First-principles data

Calculations on an In atom (bonded to 5 O; 3.66 Å from the defect) at an O vacancy holding two H (charge 0; as two H on metals; the missing O was bonded to 2 In and 2 Zn; nearest metals Zn at 1.8 Å, Zn at 2.0 Å, In at 2.2 Å, Ga at 3.4 Å and Ga at 3.5 Å) in amorphous InGaZnO4 quenched at 270 K/ps with LAK on r2SCAN geometries (remark: such values missed their lab check, which had only other elements; a learned potential made the glass; includes a lasting rearrangement of the glass) yield a ¹¹⁵In quadrupolar coupling constant C_Q of 187 MHz.

With LAK on r2SCAN geometries, we obtain for an In atom (bonded to 6 O; 3.81 Å from the defect) at interstitial H (charge -1; as H on metal; nearest metals In at 1.8 Å, In at 2.0 Å, Ga at 2.1 Å, In at 2.6 Å and In at 3.5 Å) in amorphous In-Ga-Zn oxide (In:Ga:Zn = 4:2:3) (remark: such values missed their lab check, which had only other elements; a learned potential made the glass; usually not the lowest form at this charge) a ¹¹⁵In quadrupolar coupling constant C_Q of 95 MHz.

Calculations on an In atom (bonded to 6 O at 2.03 to 2.42 Å) in amorphous In-Ga-Zn-O (In:Ga:Zn = 2:2:1) (no defects, quench #8) with r²SCAN (remark: such values missed their lab check, which had only other elements; a learned potential made the glass) yield a ¹¹⁵In quadrupolar coupling constant C_Q of -319 MHz and an electric-field-gradient (EFG) asymmetry η of 0.64.

Calculations on an In atom (bonded to 6 O at 2.13 to 2.22 Å) in amorphous In-Ga-Zn-O (In:Ga:Zn = 4:1:1) (no defects, quench #2) with HSE06 on r2SCAN geometries (remark: such values missed their lab check, which had only other elements; a learned potential made the glass) yield a ¹¹⁵In quadrupolar coupling constant C_Q of 122 MHz.